Calculated properties

r²SCAN+rVV10 predicts that the reaction O-GaMe2* + Me2NNH2 → O-GaMe(NHNMe2)* + CH4 (co-reactant's ligand exchange; following O-H* + GaMe3 → O-GaMe2* + CH4; the grafted Ga is bonded to one O and one OH of the surface) on SiO2(101) (α-cristobalite, 4.9 single silanols/nm²) (1.63 nm² surface cell) has a zero-point correction to the activation barrier (from the adsorbed state) of -0.13 eV, a zero-point correction to the transition-state energy (relative to the separated reactants) of -0.09 eV and a zero-point correction to the reaction energy (from the separated reactants to the separated products) of -0.07 eV.